First-principles data

| formula | system | method | remark | result |
|---|---|---|---|---|
| amorphous SiO2 with 4.1 OH/nm² | reaction OH* + imidazole → N2C3H3* + H2O, 1.45 nm² cell | HSE06-D3(BJ)//r2SCAN+rVV10 | r2SCAN+rVV10 missed its lab check on barriers; one patch of a glass that a learned potential made; the reference surface relaxed to a lower form; the slab has a lower form | ETS − E(separated reactants) 0.85 eV |
| bare (0001) face of ruthenium | reaction Hf(NMe2)4 → Hf(NMe2)3* + NMe2* (Hf(NMe2)4 = tetrakis(dimethylamido)hafnium) at a full inhibitor layer of C6H6 (bound by C6H6 → C6H6*; 2.5 per nm²), 1.57 nm² cell | optB88-vdW//r2SCAN+rVV10 | not checked against measurements; from a constrained structure, not a true saddle; includes a rearrangement of the surface; the inhibitors move aside, over an unknown barrier | ETS − E(separated reactants) 0.59 eV; Ea from the adsorbed state 1.54 eV; transition-state destabilization by the inhibitor (positive if raised), inhibited minus uninhibited surface at their respective best sites 3.15 eV |